At the LAK on r²SCAN+rVV10 geometries level, phosphorus-doped 2H-MoSe2 (P63/mmc) at a doping concentration of 2.0×10²¹ cm⁻³ (6.25% of Se sites) (bulk layered structure, periodically repeated neutral impurities, r2SCAN+rVV10 lattice of the pure host, spin-orbit coupling not included) (remark: not checked against measurements) shows a hole Fermi energy E_v − E_F of the undoped host at equal hole density in the rigid-band approximation of 0.464 eV and a D(E_F) for rigid bands of the pure host at matched hole density of 1.3e+22 per eV per cm³.
According to TASK on r²SCAN geometries, InAs (F-43m) with Cd on 1.56% of the In sites (2.8×10²⁰ cm⁻³) (periodic array of neutral dopants, at the undoped r2SCAN+rVV10 lattice, no spin-orbit coupling) (remark: not checked against measurements) has a hole Fermi energy E_v − E_F of the undoped host at equal hole density in the rigid-band approximation of 0.119 eV and a D(E_F) for rigid bands of the pure host at matched hole density of 3.6e+21 per eV per cm³.
According to TASK on r²SCAN geometries, heavily doped Ge (Fd-3m) with Al substituting for 0.463% of the host atoms (2.0×10²⁰ cm⁻³) (periodically repeated neutral dopants, lattice constants fixed at the undoped r2SCAN values, no SOC, L-point conduction band edge) (remark: not checked against measurements) has an E_V − E_F (undoped host with the same number of holes in jellium) of 0.169 eV.
According to LAK on r²SCAN geometries, InAs:Mg (F-43m, N_Mg = 5.6×10²⁰ cm⁻³, 3.12% of In sites) (ordered neutral dopants, r2SCAN+rVV10 lattice parameters of the pristine host, spin-orbit coupling neglected) (remark: not checked against measurements) has an E_V − E_F of 0.169 eV and an energy difference between the conduction band edge and the Fermi level (E_c − E_F) of 0.820 eV.
According to TASK on r²SCAN geometries, SiGe (F-43m) with Al on 3.7% of the Si sites (8.7×10²⁰ cm⁻³) (ordered alloy, periodic array of neutral dopants, at the undoped r2SCAN lattice, no spin-orbit coupling) (remark: not checked against measurements) has a hole Fermi energy E_v − E_F of the undoped host at equal hole density in the rigid-band approximation of 0.364 eV and a D(E_F) for rigid bands of the pure host at matched hole density of 3.9e+21 per eV per cm³.
According to HSE06 on r²SCAN geometries, a 3C-SiC crystal (F-43m) with 1.5×10²¹ aluminum atoms per cubic centimeter incorporated on 3.12% of its silicon sites (neutral dopants in a periodic supercell, undoped r2SCAN lattice parameters, without SOC) (remark: not checked against measurements) has an E_V − E_F of 0.149 eV and an energy difference between the conduction band edge and the Fermi level (E_c − E_F) of 2.316 eV.
At the LAK on r²SCAN+rVV10 geometries level, 2H-WSe2 (P63/mmc) with a substitutional Ta_W density of 6.7×10²⁰ cm⁻³ (4.17% of the W sublattice) (bulk layered structure, periodically repeated neutral impurities, r2SCAN+rVV10 lattice of the pure host, spin-orbit coupling not included) (remark: not checked against measurements; the sampled k-points may miss some valleys) shows an E_V − E_F (undoped host with the same number of holes in jellium) of 0.302 eV.
According to r²SCAN on r²SCAN+rVV10 geometries, 2H-MoS2 (P63/mmc) with P on 2.08% of the S sites (7.7×10²⁰ cm⁻³) (bulk layered crystal, periodic array of neutral dopants, at the undoped r2SCAN+rVV10 lattice, no spin-orbit coupling) (remark: not checked against measurements) has a hole Fermi energy E_v − E_F of the undoped host at equal hole density in the rigid-band approximation of 0.382 eV and a D(E_F) for rigid bands of the pure host at matched hole density of 3.4e+21 per eV per cm³.
At the DFT (r2SCAN) level, SiGe (F-43m) with Ga on 0.926% of the Ge sites (2.2×10²⁰ cm⁻³) (ordered alloy, periodic array of neutral dopants, at the undoped r2SCAN lattice, no spin-orbit coupling) (remark: not checked against measurements) shows a hole Fermi energy E_v − E_F of the undoped host at equal hole density in the rigid-band approximation of 0.137 eV and a D(E_F) for rigid bands of the pure host at matched hole density of 2.5e+21 per eV per cm³.
According to TASK on r²SCAN geometries, heavily doped Si (Fd-3m) with B substituting for 0.463% of the host atoms (2.3×10²⁰ cm⁻³) (neutral dopants in a periodic supercell, undoped r2SCAN lattice parameters, without SOC) (remark: not checked against measurements) has an E_V − E_F (undoped host with the same number of holes in jellium) of 0.133 eV.
According to TASK on r²SCAN geometries, Si (Fd-3m) with In on 0.463% of the Si sites (2.3×10²⁰ cm⁻³) (periodic array of neutral dopants, at the undoped r2SCAN lattice, no spin-orbit coupling) (remark: not checked against measurements) has an E_V − E_F (undoped host with the same number of holes in jellium) of 0.133 eV.
At the LAK on r²SCAN geometries level, SiGe (F-43m) with 6.25% of the Ge atoms replaced by In (1.5×10²¹ cm⁻³) (ordered-alloy model without spin-orbit coupling, periodic arrangement of neutral dopant atoms, undoped bulk r2SCAN cell dimensions) (remark: not checked against measurements) shows an E_V − E_F of 0.388 eV and an energy difference between the conduction band edge and the Fermi level (E_c − E_F) of 1.339 eV.
At the TASK on r²SCAN+rVV10 geometries level, V-substituted 2H-MoSe2 (P63/mmc, 2% of Mo replaced, N_V = 3.2×10²⁰ cm⁻³) (bulk layered structure, periodically repeated neutral impurities, r2SCAN+rVV10 lattice of the pure host, spin-orbit coupling not included) (remark: not checked against measurements) shows an E_V − E_F (undoped host with the same number of holes in jellium) of 0.190 eV.
According to TASK on r²SCAN geometries, 4H-SiC:B (P63mc, [B] = 1.3×10²¹ cm⁻³, 2.78% of Si sites) (r2SCAN cell dimensions of the dopant-free crystal, periodic neutral dopants, h site 4-fold coordinated by C, local point group 3m, spin-orbit effects excluded) (remark: not checked against measurements; another form is close in energy, and other methods may prefer it) has an E_V − E_F of 0.197 eV and an energy difference between the conduction band edge and the Fermi level (E_c − E_F) of 3.097 eV.
At the HSE06 on r²SCAN geometries level, heavily doped Ge (Fd-3m) with B substituting for 1.85% of the host atoms (8.1×10²⁰ cm⁻³) (periodically repeated neutral dopants, lattice constants fixed at the undoped r2SCAN values, no SOC, L-point conduction band edge) (remark: not checked against measurements) shows an E_V − E_F of 0.361 eV and an energy difference between the conduction band edge and the Fermi level (E_c − E_F) of 1.050 eV.
At the DFT (r2SCAN) level, Si3Ge (P-4m2) with B on 2.08% of the Si sites (7.5×10²⁰ cm⁻³) (ordered alloy, periodic array of neutral dopants, site beside 4 Si, at the undoped r2SCAN lattice, site symmetry -42m, no spin-orbit coupling) (remark: not checked against measurements; another form is close in energy, and other methods may prefer it) shows an E_V − E_F (undoped host with the same number of holes in jellium) of 0.284 eV.